| compound | case | theory | remark | energy of reaction from infinitely separated reactants to surface-bound products prior to desorption [eV] |
|---|---|---|---|---|
| Si(100)-(2×1), with one Cl on each dimer atom | etch step (*Si)2(*SiCl)Si• + Cl2(g) → (*Si)2(*SiCl)SiCl + Cl(g) (the dangling bond taking Cl from Cl2), 1.18 nm² cell | rev-vdW-DF2//r2SCAN+rVV10 | not checked against measurements; a state is metallic, and so sensitive to the k-mesh; the by-product is still bonded; without the halogen atom's spin-orbit coupling | -2.77 |